Calculated properties

| compound | symmetry | method | remark | result |
|---|---|---|---|---|
| BaTaP | P4/nmm | r2SCAN+rVV10 | - | nearest-neighbour bond length d(Ta–P) 2.60 Å; nearest-neighbour bond length d(Ba–P) 3.21 Å |
| C10H7N3O5Zn | Cc | r2SCAN+rVV10 | - | E_hull 206 meV/atom; cohesive energy Ec 5.20 eV/atom; theoretical density 2.13 g/cm3 |
| cubic Ba2BiRhO6 | No. 225 | r²SCAN | - | formation energy from the elements -1.9 eV/atom |
| triclinic La4Co3FeO12 | No. 2 | r2SCAN+U | - | shear modulus G 79.4 GPa; E-modulus 207 GPa; Poisson's ratio 0.31; theoretical density 7.06 g/cm3; bulk modulus (K) 179 GPa; universal anisotropy index (5G_V/GR + KV/KR − 6) 0.16 |
| orthorhombic SrY5 | No. 38 | r²SCAN | - | bulk modulus K 34 GPa |
| monoclinic K3NdSm2Se6 | No. 12 | r2SCAN+rVV10 shifted to the HSE06 gap | 4f levels left out | E_onset (direct absorption, α = 1/μm) 3.28 eV; computed onset–gap separation (E_onset − E_gap) 0.65 eV; E_onset (direct absorption, α = 10/μm) 3.40 eV; α_direct at λ = 589 nm 0.00 per μm; ideal solar conversion efficiency of a 0.5 micron thick PV cell without phonon-assisted absorption 1.9 % |
| orthorhombic SrPd2Al3 | No. 63 | r²SCAN | - | average Bader volume of Sr 20.1 Å3; average Bader volume of Pd 28.3 Å3; average Bader volume of Al 13.3 Å3 |
| Zr2CoPd | C2/m | r²SCAN | - | shear modulus G 39.9 GPa; E-modulus 109 GPa; Poisson's ratio 0.37; theoretical density 8.21 g/cm3; bulk modulus (K) 138 GPa; universal anisotropy index (5G_V/GR + KV/KR − 6) 2.3 |
| cubic La12Ir6Sn | No. 204 | r²SCAN | - | 400–700 nm absorption cross section per volume of a sphere in water in the small-particle limit 17 μm²/μm³; 700–1350 nm absorption cross section per volume of a sphere in water in the small-particle limit 4.5 μm²/μm³ |
| TiW7 | Im-3m | r²SCAN | - | color coordinate L* 80; a* (CIELAB colour) 1; colour coordinate b* 4; chroma in the CIE L*a*b* colour space 4 |
| tetragonal SrNi2GeAs | No. 107 | r²SCAN | - | interband contribution to ε2 at 3 eV 7.9; interband contribution to ε2 at 5 eV 7.9 |
| orthorhombic Cs3Ti2Br9 | No. 36 | r2SCAN+U+rVV10 | - | 5p orbital population per Cs atom (occupied states) 6.0; occupied Cs 5p band centre relative to the VBM -7.64 eV; 3d orbital population per Ti atom (occupied states) 2.5; occupied Ti 3d band centre relative to the VBM -2.23 eV; 4p orbital population per Br atom (occupied states) 5.5; occupied Br 4p band centre relative to the VBM -2.53 eV |
| monoclinic Sc6GaP2Se3 | No. 12 | r²SCAN | - | EFG Vzz (Ga) 6.18 ×10²¹ V/m²; Ga-site field-gradient asymmetry parameter 0.35; unsigned quadrupole coupling constant (QCC) of Ga 25.6 MHz; highest NQR transition frequency for Ga 13.0 MHz; EFG Vzz (P) 0.20 ×10²¹ V/m²; P-site field-gradient asymmetry parameter 0.61 |
| orthorhombic BaMo2O5(SeO3)2 | No. 36 | r²SCAN | - | EFG Vzz (Ba) -9.64 ×10²¹ V/m²; Ba-site field-gradient asymmetry parameter 0.79; unsigned quadrupole coupling constant (QCC) of Ba 55.0 MHz; highest NQR transition frequency for Ba 30.2 MHz; EFG Vzz (Mo) -6.27 ×10²¹ V/m²; Mo-site field-gradient asymmetry parameter 0.33 |
| tetragonal Ce2Pt2Cd | No. 127 | r²SCAN | - | net spin moment 0.0 μB/atom |
| CeY2PuO8 | Pmmm | r2SCAN+U | - | 6d orbital population per Pu atom (occupied states) 1.4; occupied Pu 6d band centre relative to the VBM -3.79 eV; 5f orbital population per Pu atom (occupied states) 4.6; occupied Pu 5f band centre relative to the VBM -1.96 eV; 2p orbital population per O atom (occupied states) 4.7; occupied O 2p band centre relative to the VBM -2.24 eV |
| triclinic C12H9BrN2 | No. 2 | r2SCAN+rVV10 | - | electron effective mass mn* (density of states) 6.1 m0; effective conduction band density of states (300 K) 3.8e+20 per cm³; CB1–CB2 separation 0.01 eV; effective mass of holes 4.3 m0; valence-band density-of-states effective mass 4.8 m0; hole effective density of states (Nv) at 300 K 2.7e+20 per cm³ |
| tetragonal Fe3Sn | No. 139 | r²SCAN | - | reflectance at a wavelength of 450 nm 50 %; reflectance at a wavelength of 550 nm 48 %; reflectance at a wavelength of 633 nm 53 %; reflectance at a wavelength of 650 nm 55 % |
| tetragonal zinc indium selenide | No. 111 | r2SCAN+rVV10 | - | valence-band separation Ev1 − Ev2 0.00 eV |
| Rb2SrThS4 | P2/m | r2SCAN+rVV10 | - | computed Eg^dir (with SOC) 2.68 eV |
| rhombohedral BaHf(BO3)2 | No. 167 | r²SCAN | - | average net Bader charge per Ba atom 1.69 e; average net Bader charge per Hf atom 2.80 e; average net Bader charge per B atom 2.42 e; average net Bader charge per O atom -1.55 e |
| monoclinic Y5Fe | No. 12 | r²SCAN | - | elastic stiffness C46 -3.0 GPa |
| tetragonal Ca2MgRh3As4 | No. 115 | r²SCAN | - | nearest-neighbour bond length d(Rh–As) 2.44 Å; nearest-neighbour bond length d(Mg–As) 2.62 Å; nearest-neighbour bond length d(Ca–As) 3.24 Å |
| YAgBi2S5 | Cmc21 | r2SCAN+rVV10 | - | average Bader volume of Ag 20.3 Å3; average Bader volume of Y 14.6 Å3; average Bader volume of Bi 24.3 Å3; average Bader volume of S 27.3 Å3 |